| Formula | Case | Method | Remark | ¹¹⁵In Fermi contact hyperfine coupling [MHz] | ¹¹⁵In A-tensor principal value (smallest by absolute value) [MHz] | ¹¹⁵In A-tensor principal value (middle by absolute value) [MHz] | A<sub>max</sub>(¹¹⁵In) (hyperfine principal value of largest magnitude) [MHz] |
|---|---|---|---|---|---|---|---|
| low-density a-InGaZnO<sub>4</sub> model with ρ = 5.24 g·cm⁻³ | In atom (neighbours O at 2.14, 2.15, 2.20, 2.20, 2.35 and 2.59 Å; nearest metal Ga at 3.00 Å; 5.25 Å from the defect) at an O vacancy (charge +1; the missing O was bonded to 2 Ga and 1 Zn; nearest metals Ga at 1.7 Å, Ga at 1.8 Å, Zn at 3.3 Å, Ga at 3.9 Å and In at 3.9 Å) | HSE06 on r²SCAN geometries | not checked against measurements; a learned potential made the glass; this method's Ga and In couplings were 30 to 70% too small in two measured radicals; the isotropic part lacks core polarization; this form is never the stable one in HSE06 | 34.9 | 33.4 | 33.6 | 37.8 |